Calculated properties

* In₄GaP₄Sb (space group Imm2), (010) slab, 8.4 Å thick: TM electron affinity (EA) 4.00 eV
* Be₂Ge₂P₃Sb (space group C2): PBEsol cell volume per atom 19.0 Å3/atom
* PbBrI (space group Pnma), Sr_Pb center, 1 of 8 replaced: r2SCAN+rVV10 computed largest eigenvalue gap in the neighborhood of the Fermi level 2.815 eV, computed occupied-unoccupied gap 2.815 eV
* fct CoPt, Be_Pt center, 1 of 16 replaced: HSE06 ΔE_sub 1.22 eV